First-principles data

| compound | symmetry | case | method | result |
|---|---|---|---|---|
| Ti3O | Cmmm | - | r²SCAN | 3d-projected local density of states at the Fermi level per eV per titanium atom 0.63; 2p-projected local density of states at the Fermi level per eV per oxygen atom 0.022 |
| Na2Tl2IrO6 | C2/m | - | r²SCAN | saturation magnetic polarisation J_s 0.075 T; spin polarization at E_F -100 % |
| C6H10O5 | P21 | - | r²SCAN+rVV10 shifted to the HSE06 gap | n_∞ 1.58; high-frequency dielectric constant 2.50; refractive index at a wavelength of 589 nm 1.59; zero-frequency electronic birefringence Δn(0) 0.078; Δn at 589 nm 0.083; Abbe number (ν_d) 71 |
| Fe2CoIr9 | P4/mmm | - | r²SCAN | elastic stiffness constant C11 472 GPa; elastic stiffness constant C12 221 GPa; elastic stiffness constant C13 229 GPa; elastic stiffness constant C33 489 GPa; elastic stiffness constant C44 221 GPa; elastic stiffness constant C66 213 GPa |
| Li2BiIrO6 | R3 | - | HSE | theoretical minimum direct band gap 0.40 eV |
| ScCoRh2B | P4/mmm | - | r²SCAN | site-projected magnetic moment of Sc -0.12 μB; site-projected magnetic moment of Co 1.16 μB; site-projected magnetic moment of Rh 0.10 μB; site-projected magnetic moment of B -0.05 μB |
| V3AsO9 | Cc | - | r²SCAN | bulk-to-shear modulus ratio 1.27; v_l 2.74 km s⁻¹; v_t 1.70 km s⁻¹; Debye-averaged speed of sound 1.87 km s⁻¹; T_Debye 212 K; minimum lattice contribution to the thermal conductivity 0.49 W m⁻¹ K⁻¹ |
| YSc2In | I-4m2 | - | r²SCAN | spectral width of the hyperbolic regime 0.00 eV; mean imaginary dielectric constant ε₂ due to interband transitions at wavelengths of 800 to 2500 nm 34 |
| ThP2S6 | P42/m | - | r²SCAN+rVV10 shifted to the HSE06 gap | n_∞ 2.30; high-frequency dielectric constant 5.28; refractive index at a wavelength of 589 nm 2.41; zero-frequency electronic birefringence Δn(0) 0.155; Δn at 589 nm 0.174; Abbe number (ν_d) 16 |
| CaFeTa2N4 | Cmcm | - | r²SCAN | V_zz at the Ta nucleus -5.78 ×10²¹ V/m²; asymmetry parameter η of the Ta EFG tensor 0.93; magnitude of the Ta quadrupole coupling constant 443 MHz; highest NQR transition frequency for Ta 86.2 MHz |
| Y2AgIn | P4/mmm | - | r²SCAN | CIE L* 77; a* (CIELAB colour) 2; CIELAB b* 4; C* (CIELAB color) 5 |
| NiCuZn | I4mm | - | r²SCAN | ε′(633 nm) -7.9; ε″(633 nm) 16 |
| IrAuSn4 | P4/mmm | - | r²SCAN | bare intraband plasma frequency ħω_p 5.14 eV; minimum unscreened plasma energy over polarizations 4.86 eV; first (lowest) plasmon energy 14.38 eV; LSPR quality factor −ε′/ε″ (λ = 633 nm) 0.09; solar absorptance at zero transmittance 39 %; luminous transmittance of a 10 nm thick film 20 % |
| Mn3(P2O7)2 | P-1 | - | r²SCAN+U | average QTAIM charge of Mn 1.82 e; average QTAIM charge of P 3.88 e; average QTAIM charge of O -1.50 e |
| ThCo2Sn2 | P4/nmm | - | r²SCAN | average volume of thorium atoms by Bader partitioning 23.5 Å^3; average volume of cobalt atoms by Bader partitioning 16.1 Å^3; average volume of tin atoms by Bader partitioning 22.0 Å^3 |
| BaNiIr2 | R-3m | - | r²SCAN | magnitude of the Ni quadrupole coupling constant 7.62 MHz; highest NQR transition frequency for Ni 3.81 MHz |
| La3RhAl | C2/m | - | r²SCAN | Al–Al nearest-neighbor distance 2.66 Å; nearest-neighbour La–Rh distance 2.74 Å |
| PaHg | P-6m2 | - | r²SCAN | reflectance dip wavelength 510 nm; reflectivity at the dip 56 % |
| Ni2IrPd | R-3m | - | r²SCAN | ε′(633 nm) -19; ε″(633 nm) 25 |
| PdSi | P4/nmm | - | r²SCAN | resistivity–mean free path product along the worst axis 17.4 ×10⁻¹⁶ Ω m² |
| Sc2AgIn5 | Pbam | - | r²SCAN | interband contribution to ε_2 at 3 eV 13; interband contribution to ε_2 at 5 eV 7.4 |
| RaMnH9 | P63/mmc | - | r²SCAN shifted to the HSE06 gap | lowest photon energy with direct absorption coefficient α_dir ≥ 1 μm⁻¹ 4.75 eV; theoretical absorption edge offset above E_g 0.27 eV; lowest photon energy with direct absorption coefficient α_dir ≥ 10 μm⁻¹ 4.98 eV; linear absorption coefficient (direct transitions, 589 nm) 0.00 per μm; ideal solar conversion efficiency of a 0.5 micron thick PV cell without phonon-assisted absorption 0.0 % |
| La5Ni2Ge5 | C2/m | - | r²SCAN | CIE L* 74; a* (CIELAB colour) 0.00; CIELAB b* 1; C* (CIELAB color) 1 |
| CaLaCu2 | P21/m | - | r²SCAN | bare intraband plasma frequency ħω_p 3.04 eV; minimum unscreened plasma energy over polarizations 2.11 eV; first (lowest) plasmon energy 11.12 eV; LSPR quality factor −ε′/ε″ (λ = 633 nm) 0.64; solar absorptance at zero transmittance 38 %; luminous transmittance of a 10 nm thick film 38 % |
| C14H14AgN5O3 | P2/c | - | r²SCAN+rVV10 | energy above the convex hull 362 meV atom⁻¹; cohesive energy (E_coh) 4.80 eV/atom; mass density 1.87 g cm⁻³ |
| TaRh4Al5 | P4/mmm | - | r²SCAN | nearest-neighbour Rh–Al distance 2.57 Å; nearest-neighbour Ta–Al distance 2.86 Å |
| SrV4S7 | P21/c | - | HSE | theoretical minimum direct band gap 0.99 eV |
| Mg12AuIn3 | P4/mmm | - | r²SCAN | nearest-neighbour Mg–Au distance 2.97 Å; Mg–Mg nearest-neighbor distance 2.97 Å; nearest-neighbour Mg–In distance 3.12 Å |
| HfAu5 | Cmmm | - | r²SCAN | ΔE_f -0.27 eV/atom |
| YMgPt | Pnma | - | r²SCAN | ε′(633 nm) -6.7; ε″(633 nm) 18 |
| KVO2(SO4)·3H2O | P21 | - | r²SCAN shifted to the HSE06 gap | n_∞ 1.67; high-frequency dielectric constant 2.79; refractive index at a wavelength of 589 nm 1.70; zero-frequency electronic birefringence Δn(0) 0.116; Δn at 589 nm 0.125; Abbe number (ν_d) 35 |
| Sr3Ir4Si4 | Immm | 193Ir Mössbauer spectrum | r²SCAN | average isomer shift relative to Ir metal 0.69 mm/s |